Simulation summary

| crystal | space group | theory | mean atomic volume [A^3/atom] |
|---|---|---|---|
| LiZn2AlS4 | I-4 | r²SCANh | 19.5 |